Computed values

Calculations on the (010) surface plane of V$_8$ReGe [P2/m, monoclinic] with PBEsol yield a γ$_{surf}$ of 2.75 J/m². With r²SCAN, we obtain for the (100) surface plane of InAl$_4$N$_5$ [P2$_1$, monoclinic] a γ$_{surf}$ of 2.13 J/m². Calculations on the (210) surface plane of Nb$_6$BiSb [F4$_1$32, cubic] with r²SCAN yield a γ$_{surf}$ of 2.01 J/m². With r²SCAN, we obtain for the (110) surface of LaCo4B4 [P42/n] (no spin) a γ$_{surf}$ of 1.86 J/m². With r²SCAN, we obtain for the (110) surface plane of Ba$_3$SbI$_3$ [Pm-3m, cubic] a γ$_{surf}$ of 0.32 J/m². With r²SCAN, we obtain for the (21-31) surface plane of Y$_2$Fe$_3$Ru [R-3m, rhombohedral] a γ$_{surf}$ of 1.71 J/m². With r²SCAN, we obtain for the (100) surface plane of Ca$_4$TiAs$_4$ [P-43n, cubic] (remark: may be polar) a γ$_{surf}$ of 0.75 J/m². Calculations on the (114) surface plane of Sc$_4$As$_3$ [I4/mmm, tetragonal] with r2SCAN+rVV10 yield a γ$_{surf}$ of 1.19 J/m². With r²SCAN, we obtain for the (101) surface plane of AlPO$_4$ [I4$_1$, tetragonal] a γ$_{surf}$ of 0.21 J/m². With r²SCAN, we obtain for the (121) surface plane of Fe$_3$B$_4$ [Immm, orthorhombic] a γ$_{surf}$ of 1.90 J/m². Calculations on the (221) surface plane of LuRu [Pm-3m, cubic] with r²SCAN yield a γ$_{surf}$ of 2.00 J/m². Calculations on the (010) surface plane of Ni$_3$Fe$_2$CrO$_7$F [Imma, orthorhombic] with r2SCAN+U yield a γ$_{surf}$ of 1.54 J/m². With r²SCAN, we obtain for the (11-1) surface plane of Si$_3$B$_{22}$C$_4$ [P1, triclinic] (remark: may be polar) a γ$_{surf}$ of 2.83 J/m². Calculations on the (221) surface of Au2Ga3Al [Pn-3m] with r²SCAN yield a γ$_{surf}$ of 0.92 J/m². With r²SCAN, we obtain for the (101) surface plane of Li$_5$InO$_4$ [Pmmn, orthorhombic] a γ$_{surf}$ of 0.81 J/m². Calculations on the (001) surface plane of CdIn$_2$PbAs$_4$ [I-42m, tetragonal] with r2SCAN+rVV10 yield a γ$_{surf}$ of 0.75 J/m².